Computed values

reaction Al(C2H5)(Cp)* → Al(C2H5)* + (Cp)* on Al/Co-terminated CoAl(110) by rev-vdW-DF2 (remark: this method puts whole depositions too far uphill) => reaction energy at infinite separation of the adsorbed species 0.17 eV
amorphous SiO2 surface with an OH density of 4.1 nm⁻², reaction O-H* + (O)2Si(SiCl3)Cl* → (O)3Si(SiCl3)* + HCl (later ligand exchange; following O-H* + Si2Cl6 → O-Si(SiCl3)Cl2* + HCl and then O-H* + O-Si(SiCl3)Cl2* → (O)2Si(SiCl3)Cl* + HCl; the grafted Si is bonded to two O of the surface; SiCl3 = trichlorosilyl), 1.45 nm² slab cell by HSE06-D3(BJ)//r²SCAN+rVV10 (remark: not checked against measurements; may be largely strain; one patch of a glass that a learned potential made) => reaction energy to the separated products 2.24 eV, E_rxn, adsorbed final state, no desorption 2.00 eV, desorption energy of the gaseous product 0.24 eV
monoclinic ZrO2(-111) hydroxylated to 4.5 bridged OH groups/nm², O atom (in C5H9O2; bonded to C, and to Zr of the surface; accepting an H bond from O; one of 2 alike) of reacted tBuCOOH (split into C5H9O2 (on Zr) and H (on O)), areal coverage of 0.75 per square nanometer by r²SCAN on r²SCAN+rVV10 geometries (remark: other products may be lower) => ground-state Bader charge of O -1.27 e, final-state Bader charge of O, including the core-hole charge -0.74 e, ΔN_Bader of the adsorbate (core-hole state minus ground state, overestimates charge transfer) 0.19, initial-state O 1s CLS range over like atoms (max − min) 0.10 eV
gas-phase ligand exchange between Ni(CH2CHCH2)Cp and AlH(CH3)2 to form NiHCp and Al(CH2CHCH2)(CH3)2 by ωB97M-V//ωB97X-D3(BJ) (remark: not checked against measurements; spin-contaminated) => enthalpy of the singlet transition state for step 1 of 2 relative to the separated reactants at 298 K 5.7 kJ/mol